First-principles data

Task: estimate the HSE06 hybrid DFT result for Li4Mn3Fe3Nb2O16 in P1.
Answer: calculated band gap 2.59 eV

Task: estimate the r2SCAN meta-GGA result for Hf<sub>3</sub>Ni<sub>7</sub> in P-1.
Answer: calculated band gap 0.00 eV

Q: What does HSE06 hybrid DFT give for LiAl<sub>3</sub>As<sub>2</sub>Te<sub>2</sub> in P-4m2?
A: The calculated band gap is 2.05 eV.

Task: estimate the HSE06 hybrid DFT result for Ba<sub>15</sub>VP<sub>48</sub> in P1.
Answer: calculated band gap 1.83 eV

Task: estimate the HSE06 hybrid DFT result for argyrodite-type Ag<sub>7</sub>TaS<sub>6</sub> in Pc.
Answer: calculated band gap 1.69 eV

Q: What does HSE06 hybrid DFT give for TbSb<sub>3</sub>S<sub>6</sub> in P2<sub>1</sub>/m (remark: 4f levels left out)?
A: The calculated band gap is 1.52 eV.

Task: estimate the HSE06 hybrid DFT result for AgCuCdSiTe<sub>4</sub> in I-4.
Answer: calculated band gap 1.47 eV

Experimentally, CuInSe2 (chalcopyrite, I-42d) has a band gap of 1.0 eV (direct).
Task: estimate the HSE06 hybrid DFT result for CuAu-type CuInSe<sub>2</sub>.
Answer: calculated band gap 0.68 eV